Simulation summary

gaseous Si(iPr)F2 (name: difluoro(isopropyl)silicon) was studied in binary-encounter-Bethe (BEB) theory on Hartree-Fock orbitals with an ωB97M-V threshold (remark: this method missed its lab check), where its peak total electron-impact ionization cross section equals 12.0 Å².
Within binary-encounter-Bethe (BEB) theory on Hartree-Fock orbitals with an ωB97M-V threshold, gaseous As(OMe)2 (name: dimethoxoarsenic) (remark: this method missed its lab check) is found to have a peak total electron-impact ionization cross section of 11.8 Å².
gaseous MgCp2(OH2) (name: aquabis(cyclopentadienyl)magnesium) was studied in binary-encounter-Bethe (BEB) theory on Hartree-Fock orbitals with an ωB97M-V threshold (remark: this method missed its lab check), where its peak total electron-impact ionization cross section equals 27.3 Å².
Within binary-encounter-Bethe (BEB) theory on G0W0 levels//ωB97X-D3(BJ), gaseous ReO2(NMe2) (name: (dimethylamido)dioxorhenium) (remark: not checked against measurements) is found to have a peak total electron-impact ionization cross section of 16.2 Å² and an electron energy at the peak of the ionization cross section of 80 eV.
gaseous SnH(NH2)3 (name: triamidohydridotin) was studied in binary-encounter-Bethe (BEB) theory on Hartree-Fock orbitals with an ωB97M-V threshold (remark: this method missed its lab check), where its peak total electron-impact ionization cross section equals 11.7 Å².
gaseous GaMe3(NHMe2) (name: (dimethylamine)trimethylgallium) was studied in binary-encounter-Bethe (BEB) theory on G0W0 levels//ωB97X-D3(BJ) (remark: this method missed its lab check), where its peak total electron-impact ionization cross section equals 22.1 Å².
gaseous ClNO (name: nitrosyl chloride) was studied in binary-encounter-Bethe (BEB) theory on Hartree-Fock orbitals with an ωB97M-V threshold (remark: this method missed its lab check), where its peak total electron-impact ionization cross section equals 5.88 Å².
Within binary-encounter-Bethe (BEB) theory on G0W0 levels//ωB97X-D3(BJ), gaseous TeH(SiMe3) (name: hydrido(trimethylsilyl)tellurium) (remark: this method missed its lab check) is found to have a peak total electron-impact ionization cross section of 19.5 Å².
Within binary-encounter-Bethe (BEB) theory on G0W0 levels//ωB97X-D3(BJ), gaseous GeCl3(NSi2H6) (name: trichloro(disilylamino)germane) (remark: this method missed its lab check) is found to have a peak total electron-impact ionization cross section of 23.2 Å².
Within binary-encounter-Bethe (BEB) theory on Hartree-Fock orbitals with an ωB97M-V threshold, gaseous AlPhCl (name: chloro(phenyl)aluminium) (remark: this method missed its lab check) is found to have a peak total electron-impact ionization cross section of 18.5 Å².
Within binary-encounter-Bethe (BEB) theory on G0W0 levels//ωB97X-D3(BJ), gaseous Mg(SH) (name: (sulfanyl)magnesium) (remark: this method missed its lab check) is found to have a peak total electron-impact ionization cross section of 8.50 Å².
gaseous Sn(OH)(dmamp) (name: (1-dimethylamino-2-methyl-2-propoxo)(hydroxo)tin) was studied in binary-encounter-Bethe (BEB) theory on Hartree-Fock orbitals with an ωB97M-V threshold (remark: this method missed its lab check), where its peak total electron-impact ionization cross section equals 24.2 Å².